Simulation summary

Sr2HfTe4 (space group Pbam) / AM05 / computed energy band gap 0.4 eV
GaInPAs (space group R3m, #160), (0001) biaxial strain, ε = -3% / HSE06 / a 3.969 Å / c-axis lattice parameter 40.90 Å / density ρ 5.186 g cm⁻³ / mean NN distance 2.435 Å / shortest center-to-vertex distance in the Ga coordination polyhedron 2.359 Å / maximum first-shell bond length around gallium 2.441 Å
FeCr3Mo2 (space group R-3m, #166), under 8 GPa pressure / PBEsol / wavenumber of the lowest-lying optical phonon at the Brillouin zone centre (negative if imaginary) 144.3 cm⁻¹
Hf4InPtN2 (space group P-6m2) / r²SCAN / ΔH_f -1.2 eV/atom
Ta4Ti2N3 (space group Cm, #8) / PBEsol / cell volume per atom 13 Å³ per atom
Pd2Si (space group Fm-3m, #225) / PBEsol / wavenumber of the lowest-lying optical phonon at the Brillouin zone centre (negative if imaginary) 192.9 cm⁻¹
HfAl5 (space group Cmmm), +1% uniaxial strain along [001] / HSE06 / wavenumber of the lowest-lying optical phonon at the Brillouin zone centre (negative if imaginary) 151.6 cm⁻¹
Sr3BN3 (space group P4/mmm, #123) / PET-MAD-S 1.6 (machine-learned potential) / cell volume per atom 18 Å³ per atom
Heusler MnNi2Sb (space group Fm-3m) / r2SCAN+SOC / density of states within about 0.2 eV of the Fermi energy 0.495 states/eV per atom / max. atomic spin moment m_s 3.902 μB / maximum absolute local orbital moment 0.011 μB
CaBaOTe (space group P6_3mc, #186) / HSE06 / C13 30.10 GPa / C33 60.03 GPa / C44 22.69 GPa / polycrystalline Poisson's ratio ν (Hill average) 0.321 / aggregate compressional wave velocity V_P 3.707 km s⁻¹ / S-wave velocity of the polycrystalline material 1.905 km s⁻¹
InTa3 (space group Pm-3n, #223) / PBEsol / density of states within about 0.2 eV of the Fermi energy 1.407 states/eV per atom / C11 298.8 GPa / C12 127.5 GPa / C44 -5.90 GPa
GaAlCdSe3Te (space group P1, #1), (100) biaxial strain, ε = +3% / PBEsol / ΔE vs. the undeformed cell 9.604 meV/atom / avg. in-plane stress (+ = tension) 1.831 GPa
open-framework Si (Si24) / LDA (remark: without LO-TO splitting) / highest optical phonon frequency at Γ 534 cm⁻¹ [experiment: Si (Fd-3m): highest zone-centre phonon 523 cm⁻¹ (298 K, Raman scattering)]
CrB-type NbB, [001]–[010] shear strain: +4.5% / PBEsol+DMFT / max. long-lived d moment (PM state) 0.000 μB / largest instantaneous d-shell magnetic moment 1.683 μB / mass enhancement m*/m 1.068
Pt2ZrSe3Te3 (space group P3m1, #156) / r2SCAN+D3(BJ) / cell volume per atom 24 Å³ per atom
Ga4Ta3HfSb4 (space group I4mm, #107) / HISS / cell volume per atom 19 Å³ per atom
AlAuScLi (space group F-43m, #216) / LDA (remark: doubtful) / static k value 24
Co3VTe4 (space group P-43m, #215) / r²SCAN / density ρ 6.918 g cm⁻³ / mean NN distance 2.486 Å / a 5.616 Å / average of the 4 shortest interatomic distances from the Te site 2.497 Å
WTiN2 (space group Pmmn, #59) / OFR2 / density of states within about 0.2 eV of the Fermi energy 0.172 states/eV per atom
LiAlS2 (space group P-4m2) / PBEsol+D3(BJ) / ΔH_f -1.3 eV/atom
AlInSe3 (space group C2/m, #12) / r2SCAN+D3(BJ) / wavenumber of the lowest-lying optical phonon at the Brillouin zone centre (negative if imaginary) 35.29 cm⁻¹
NiAg3In2 (space group P-3m1) / AM05 / cell volume per atom 17 Å³ per atom
B3N2P (space group Imm2, #44), (100) biaxial strain, ε = -1% / GFN1-xTB (tight binding) / ΔE vs. the undeformed cell 3.525 meV/atom / avg. in-plane stress (+ = tension) -7.374 GPa
CrRbS2 (space group R3m, #160), (10-10) biaxial strain, ε = +2% / revTPSS / magnetization M 0.8 μB per atom
CdHg2ZnTe3S (space group Cm) / MS2 (remark: doubtful: it includes the strain energy of another functional's geometry) / alloy formation enthalpy from the Cm parent compounds CdHg2ZnTe4 and CdHg2ZnS4 24.93 meV/atom
NbTa4MoC6 (space group P3m1, #156) / rMS-RPBEl / ΔH_f -0.5 eV/atom
CuAl2-type In2Cu (space group I4/mcm), +1.5% shear strain between [001] and [100] / r²SCAN / mean NN distance 2.762 Å / shortest center-to-vertex distance in the Cu coordination polyhedron 2.684 Å / maximum first-shell bond length around copper 2.828 Å
IrPtLaP2 (space group I-4m2, #119) / HSE06 / ΔH_f -1.0 eV/atom
ZnAgMg2Ba (space group I4mm, #107) / PET-OMat-S (machine-learned potential) / C44 19.28 GPa / polycrystalline Poisson's ratio ν (Hill average) 0.340
AlSc2Y2N5 (space group R3m, #160), uniaxial strain ε = -2% along [1-100] / PET-OMAD-S+D3(BJ) (machine-learned potential) (remark: without LO-TO splitting) / highest optical phonon frequency at Γ 674 cm⁻¹
AlGa4Sb4As (space group I-4m2, #119) / HISS+SOC / computed E_g^dir 0.994 eV / harmonic mean of the directional hole effective masses 0.116 m_0
VZrAs (space group Fmmm, #69) / r2SCAN+D3(BJ)-ATM / density of states within about 0.4 eV of the Fermi energy 0.544 states/eV per atom